amorphous In-Ga oxide (In:Ga = 1:5), In atom (bonded to 6 O; 3.62 Å from the defect) at interstitial H (charge -1; as H on metal; nearest metals Ga at 1.6 Å, In at 2.0 Å, In at 3.3 Å, Ga at 3.4 Å and Ga at 3.5 Å) by HSE06 on r2SCAN geometries (remark: such values missed their lab check, which had only other elements; a learned potential made the glass; usually not the lowest form at this charge) -> nuclear quadrupole interaction constant C_Q(¹¹⁵In) 129 MHz
amorphous In-Ga-Zn oxide (In:Ga:Zn = 5:1:3), In atom (bonded to 6 O at 2.16 to 2.57 Å), defect-free, quenched sample 6 by HSE06 on r2SCAN geometries (remark: such values missed their lab check, which had only other elements; a learned potential made the glass) -> nuclear quadrupole interaction constant C_Q(¹¹⁵In) -154 MHz